DFT results

Task: estimate the hybrid DFT (HSE06) result for CsAgCdO2 (space group C2/m).
Answer: average of the 4 shortest interatomic distances from the Ag site 2.626 Å

Task: estimate the hybrid DFT (HSE06) result for AgTl2TaO4 (space group Cm).
Answer: average of the 4 shortest interatomic distances from the Ag site 2.383 Å

Q: What does DFT (r2SCAN) give for CaAgGa2Si (space group Imm2) (on the lattice of CaCuGa2Si)?
A: The average of the 4 shortest interatomic distances from the Ag site is 2.523 Å.